Calculated properties

Calculations on C6H8I4N4Pb (space group C2/c) with r2SCAN+rVV10 yield an in-plane electron mass of 4.4 m_0, an n-type DOS effective mass of 6.6 m_0, a conduction-band effective DOS at 300 K of 4.3e+20 cm^-3, an energy separation between the two lowest conduction bands of 0.01 eV, a hole effective mass m<sub>h</sub>* of 0.36 m_0 and a hole effective mass parallel to the layers of 0.24 m_0.
With r2SCAN+rVV10, we obtain for C6H4Cl2N2NiS (space group Pmma) an in-plane electron mass of 2.7 m_0, an n-type DOS effective mass of 5.6 m_0, a conduction-band effective DOS at 300 K of 3.3e+20 cm^-3, an energy offset of the next same-spin conduction band of 0.00 eV, a hole effective mass m<sub>h</sub>* of 2.2 m_0 and a hole effective mass parallel to the layers of 1.5 m_0.
Calculations on C<sub>6</sub>H<sub>18</sub>I<sub>6</sub>N<sub>2</sub>Pb (space group P2<sub>1</sub>/c) with r2SCAN+rVV10 yield an in-plane electron mass of 0.38 m_0, an n-type DOS effective mass of 1.0 m_0, a conduction-band effective DOS at 300 K of 2.5e+19 cm^-3, an energy separation between the two lowest conduction bands of 0.10 eV, a hole effective mass m<sub>h</sub>* of 0.71 m_0 and a hole effective mass parallel to the layers of 0.50 m_0.
With r2SCAN+rVV10, we obtain for InSbF<sub>4</sub> (space group P2<sub>1</sub>/c) an in-plane electron mass of 0.87 m_0, an n-type DOS effective mass of 1.6 m_0, a conduction-band effective DOS at 300 K of 5.2e+19 cm^-3, an energy separation between the two lowest conduction bands of 0.12 eV, a hole effective mass m<sub>h</sub>* of 3.8 m_0 and a hole effective mass parallel to the layers of 3.5 m_0.
Calculations on ordered SnSe<sub>0.5</sub>S<sub>1.5</sub> (space group Pm) with r2SCAN+rVV10 yield an in-plane electron mass of 0.42 m_0, an n-type DOS effective mass of 1.3 m_0, a conduction-band effective DOS at 300 K of 3.9e+19 cm^-3, an energy separation between the two lowest conduction bands of 0.08 eV, a hole effective mass m<sub>h</sub>* of 0.76 m_0 and a hole effective mass parallel to the layers of 0.57 m_0.
Calculations on NbS<sub>2</sub>Br<sub>2</sub> (space group C2/m) with r2SCAN+rVV10 yield an in-plane electron mass of 1.0 m_0, an n-type DOS effective mass of 1.3 m_0, a conduction-band effective DOS at 300 K of 3.9e+19 cm^-3, an energy separation between the two lowest conduction bands of 0.49 eV, a hole effective mass m<sub>h</sub>* of 2.9 m_0 and a hole effective mass parallel to the layers of 4.2 m_0.
Calculations on CH<sub>3</sub>KO<sub>4</sub>S (space group P2<sub>1</sub>/c) with r2SCAN+rVV10 yield an in-plane electron mass of 0.96 m_0, an n-type DOS effective mass of 1.5 m_0, a conduction-band effective DOS at 300 K of 4.5e+19 cm^-3, an energy separation between the two lowest conduction bands of 0.50 eV, a hole effective mass m<sub>h</sub>* of 9.1 m_0 and a hole effective mass parallel to the layers of 6.8 m_0.
With r2SCAN+rVV10, we obtain for VC10N2H8F3 (space group I222) an in-plane electron mass of 8.3 m_0, an n-type DOS effective mass of 14 m_0, a conduction-band effective DOS at 300 K of 1.3e+21 cm^-3, an energy offset of the next same-spin conduction band of 0.00 eV, a hole DOS mass m<sub>dh</sub> of 25 m_0 and an effective density of states in the valence band at 300 K of 3.1e+21 cm^-3.